Computed values

At the r2SCAN+rVV10 level, the 121Sb Mössbauer effect in La₄SbP₂O (space group Cmcm) shows an isomer shift (IS) at the Sb site relative to InSb of 1.22 mm/s, a signed quadrupole coupling constant (QCC) of Sb of -5.99 mm/s, a principal component of the electric field gradient at the antimony site of 13.7 ×10²¹ V/m² and a (V_xx − V_yy)/V_zz at the Sb site of 0.24.